Mg3Ag2P2Te [P4/mmm] by DFT-PBEsol → density of states within about 0.2 eV of the Fermi level 0.398 states/eV per atom
Sc5AlTe4 [I4/m], at 0.5 GPa by DFT-r2SCAN → density of states within about 0.2 eV of the Fermi level 0.481 states/eV per atom
A15 Cr3Pt by MS0 → density of states within about 0.2 eV of the Fermi level 1.420 states/eV per atom
SrAuO2 [R-3m] by DFT-r2SCAN → density of states within about 0.2 eV of the Fermi level 1.561 states/eV per atom, mean Fermi velocity 1.311 10⁵ m/s, shear modulus (Hill average) 13.43 GPa, Young's modulus (Hill average) 37.60 GPa, elastic constant C11 78.73 GPa, elastic constant C12 36.55 GPa
IrHgSe4 [P2/m], on the lattice of IrHgS4 by DFT-PBEsol → density of states within about 0.2 eV of the Fermi level 0.423 states/eV per atom
MgNb3Ir2NiIn2 [Amm2] by mBEEF → density of states within about 0.2 eV of the Fermi level 0.478 states/eV per atom
Pt2Ni3B2 [C2/m] by DFT (LDA) → density of states within about 0.2 eV of the Fermi level 0.483 states/eV per atom
BaPbTa2O6 [P4/mmm], +2% biaxial strain in the (001) plane, other dimensions held by MS2 → density of states within about 0.2 eV of the Fermi level 0.365 states/eV per atom